At the PET-OMat-S (machine-learned potential) level, MgLi₂SiSe₂S₂ in No. 5 shows a bulk modulus K of 40 GPa.
According to r2SCAN, SrCaSn6 in R-3m has a formation energy of -0.36 eV/atom.
At the r²SCAN+D3(BJ) level, a neutral In_Ga center (site 1 of 3) in indium gallium aluminum arsenide (InGa₃Al₃As₇) in No. 160 (42-atom supercell) shows a calculated max. energy gap near EF of 0.777 eV and a calculated HOMO-LUMO gap of 0.777 eV.
According to SevenNet-0 (machine-learned potential), a neutral Sn vacancy (site 2 of 3) in SrNb6Sn6 in P6/mmm (26-atom cell, from the pure elements) has an E_form of 2.46 eV.
According to TM, a Ga_Al center (next to 8 Al, 2 Cu and 2 Ti) in TiAgCuAl₉ intermetallic in No. 99 (substitution level 1/36) (remark: doubtful: it includes the strain energy of another functional's geometry) has a substitutional energy of -0.02 eV.
At the PBEsol level, a neutral Ga-on-Pt antisite in Ti3Pt2Ga in P4/mmm (24-atom cell, from the pure elements) shows an E_form of 0.78 eV.
At the PBEsol level, Cd₃SSe₂(010) surface in No. 9 (19.1 Å thin film) shows an IP of 5.73 eV.
According to PET-OMAD-S (machine-learned potential), rhodium silicide (Rh₂Si) in No. 62 has a cell volume per atom of 12.9 A^3/atom.
At the LDA level, the (10-11) surface of Ag4In in R-3m (5.1 Å film) (remark: doubtful: it includes the strain energy of another functional's geometry) shows a specific surface energy of 0.92 J/m².
At the r²SCAN+SOC level, a Nb_Si center in CsCl-type ruthenium monosilicide (substitution level 1/16) (remark: doubtful) shows a substitutional energy of 1.03 eV.
At the PBEsol level, a neutral V_La center (site 2 of 2) in La₃TiPd₁₂ intermetallic in No. 123 (32-atom simulation cell, with respect to the elemental phases) shows an E_form of 5.13 eV.
According to PBEsol, Fe₂PtNi intermetallic in No. 139 has a bulk modulus K of 223 GPa.
At the r2SCAN level, a neutral Ta_Al center (12-fold site) in TaCoAl₅ intermetallic in No. 123 (28-atom supercell) shows a density of states within about 0.4 eV of the Fermi energy of 0.432 states/eV per atom.
According to r2SCAN, a neutral V_Sc center in scandium iron aluminum silicide (Sc₂FeAl₄Si₂) in No. 139 (36-atom supercell) has an average outward relaxation of the first-neighbor shell around the defect of -0.035 Å and a greatest distance moved by any host atom of 0.097 Å.
At the r2SCAN level, the (100) face of Y₂Au₂Sn intermetallic in No. 136 (11.7 Å thin film) (remark: doubtful) shows a density of states within about 0.2 eV of the Fermi energy of 0.573 states/eV per atom.
According to AM05, the (110) face of cesium hexabromotungstate(IV) in No. 225 (11.2 Å thin film) has a specific surface energy of 0.11 J/m².
According to r2SCAN, a neutral In-on-Ba antisite in Ba2Ag4InSn3 in P-4m2 (30-atom cell) has an average outward relaxation of the first-neighbor shell around the defect of -0.020 Å and a greatest distance moved by any host atom of 0.103 Å.
At the r2SCAN level, the (110) face of YNb₂Ru₃ intermetallic in No. 123 (4.4 Å thin film) shows an electron work function of 3.96 eV.
According to HSE06, the (110) face of vanadium ruthenium silicide (VRu₃Si₂) in No. 123 (4.1 Å thin film) has a density of states within about 0.2 eV of the Fermi energy of 0.386 states/eV per atom, a spin polarization P close to the Fermi level of -0.38 % and a largest local magnetic moment (spin contribution) of 1.294 Bohr magnetons.
At the PET-OMAD-S+D3(BJ) (machine-learned potential) level, Li₂HgSnS₃Te in No. 8 shows a Debye characteristic temperature from elastic data of 195.0 K.
According to r2SCAN, the (112̄0) face of cesium yttrium cadmium bromide (CsYCdBr₆) in No. 149 (14.3 Å thin film) has a specific surface energy of 0.17 J/m².
According to r²SCAN+rVV10, IrSbS in No. 29 has a calculated energy band gap of 1.25 eV.
At the LDA level, the (100) surface of CaIrNiP2 in I-4m2 (7.9 Å film) shows an electron work function of 4.19 eV.
At the HISS level, a (112̄0) thin film of potassium copper cobalt hydride (K₂CuCoH₆) (with a thickness of about 11 Å, orientation given in the ordered crystal's own axes) shows a calculated minimum vertical band gap of 2.752 eV.